InSnBr3 (space group R3c), (11-20) surface, 15.9 Å film by HSE06 hybrid DFT -> ionization energy 5.91 eV
AlScBi₂O₆ (space group R3) by r2SCAN meta-GGA (remark: doubtful: it includes the strain energy of another functional's geometry) -> energy of formation -2.45 eV/atom
(110)-oriented Al₃Pd₇ surface (space group C2/m), 11.6 Å thick film by DFT (PBEsol) -> density of states within about 0.2 eV of the Fermi level 0.360 states/eV per atom
2H-SnS₂ (space group P3̄m1), 2D slab, 2-layer by r2SCAN+D3(BJ) -> ionization energy 7.07 eV; vs expt.: SnS2 (P-3m1): ionisation energy = 6.54 eV
Zn₂Hg₂S₂TeSe (space group Cm) by vdW-DF-C09 -> energy of mixing from HgZnSSe and HgZnSTe in the Cm structure 4.667 meV/atom
Mg₄BaGe₃ (space group P4/mmm), neutral Mg-site vacancy, vs. pure elements, 32 atoms/cell by MACE-MPA-0 (machine-learned potential) -> defect formation energy 1.07 eV
AgFeAsO4 (space group I-4) by HSE06 hybrid DFT -> theoretical band gap 1.66 eV
(101̄0)-oriented Cu₄Ti₃Si₂ surface (space group P6̄2m), 10.5 Å thick film by vdW-DF3-opt2 -> density of states within about 0.2 eV of the Fermi level 0.662 states/eV per atom
Ir₄MgSr₂Ge₃ (space group P4̄m2) by SG4 -> density of states within about 0.4 eV of the Fermi level 0.379 states/eV per atom
Cu₄Pt₃ (space group R3m) by MEAM (force field) -> bulk modulus 192 GPa
6H-ZnS by TASK -> theoretical widest gap near the Fermi level 3.855 eV, theoretical gap between filled and empty levels 3.855 eV; vs expt.: band gap = 3.84 eV (6H)
AlGa₂N₂As (space group P3m1), substitutional Zn on the Al site (3-fold site), 1 out of 6 by r2SCAN+D4 -> density of states within about 0.4 eV of the Fermi level 0.073 states/eV per atom
SrPdAuAs2 (space group P4/nmm), (100) surface, 4.5 Å film by r2SCAN meta-GGA (remark: doubtful) -> work function 3.92 eV
Pt₈La₃Ca (space group Cm), substitutional K on the La site (next to 1 Ca, 3 La and 12 Pt), 1 out of 9 by rMS-RPBEl (remark: doubtful: it includes the strain energy of another functional's geometry) -> substitution energy 2.77 eV
Ga₃RuMg₂ (space group R3̄m), substitutional Al on the Ga site, 1 out of 12 by r2SCAN+D3(BJ) -> substitution energy -0.09 eV
Cs2KInCl6 (space group Fm-3m) by PET-OMat-S (machine-learned potential) -> energy of formation -1.86 eV/atom
(100)-oriented B₅P₂AsSb₂ surface (space group C2), 15.3 Å thick film by HISS -> theoretical band gap 1.02 eV
(110)-oriented Sn₄AgSe₅ surface (space group I4/m), 13.0 Å thick film by HSE06 hybrid DFT -> theoretical band gap 0.00 eV
CdZn₃Hg₂Mg₂S₈ (space group Pm) by DFT (PBEsol) (remark: doubtful: it relaxed to a cell whose proportions differ from the given one's by over 8%) -> volume 22.2 Å³/atom
(010)-oriented SnPd₂BaSb surface (space group P2₁/m), 9.3 Å thick film by DFT (PBEsol) -> work function 3.89 eV
Ga₂MoTi₃ (space group P4/mmm) by r2SCAN+SOC -> density of states within about 0.4 eV of the Fermi level 0.633 states/eV per atom
In₆P₂AsSb₃ (space group Pm) by r2SCAN meta-GGA -> lattice constant a 7.687 Å, lattice constant b 4.428 Å, lattice constant c 10.85 Å
MoWTaSi₆ (space group I4mm) by optB88-vdW -> density of states within about 0.4 eV of the Fermi level 0.211 states/eV per atom
BaZnSe2 (space group P42/m) by DFT-LDA -> mean electron mass 0.28 m_e
Al₅NP₃As (space group Imm2) by DFT (PBEsol) -> lattice constant a 3.762 Å, lattice constant b 3.767 Å, lattice constant c 25.84 Å, density 2.873 g/cm³, mean distance to the nearest neighbour 2.256 Å, shortest distance between two atoms 2.031 Å
(100)-oriented ZnHgTe₂ surface (space group Pmn2₁), 4.4 Å thick film by HSE06 hybrid DFT -> theoretical smallest direct gap 2.463 eV
InLiSi₂O₆ (space group C2/c), substitutional Sb on the Si site, 1 out of 8 by HSE06 hybrid DFT (remark: doubtful) -> theoretical widest gap near the Fermi level 1.878 eV
VCu₃S₃Se (space group R3m), substitutional Cl on the S site, 1 out of 12 by HSE06 hybrid DFT -> theoretical widest gap near the Fermi level 1.624 eV, theoretical gap between filled and empty levels 1.624 eV, net spin moment of the cell 1 μB, largest spin moment on one atom 1.035 μB
AlBaBO₃F₂ (space group P6̄2c), substitutional Cd on the Al site, 1 out of 6 by r2SCAN+D3(BJ)-ATM -> net spin moment of the cell 1 μB, largest spin moment on one atom 0.155 μB
Al₄NiPtRu₂ (space group P4/mmm) by DFT (PBEsol) -> density of states within about 0.2 eV of the Fermi level 0.285 states/eV per atom, shear modulus (Hill average) 104.4 GPa, Young's modulus (Hill average) 267.4 GPa, elastic constant C11 308.9 GPa, elastic constant C12 162.9 GPa, elastic constant C13 131.0 GPa
(001)-oriented Sn₆InRh₄ surface (space group I4̄2m), 4.8 Å thick film by r2SCAN meta-GGA -> mean distance to the nearest neighbour 2.638 Å, distance between the film's outermost nuclei 4.032 Å, shortest distance between two atoms 2.573 Å
(100)-oriented NiHfSi₂ surface (space group P4/nmm), 7.3 Å thick film by r2SCAN+rVV10 -> work function 4.38 eV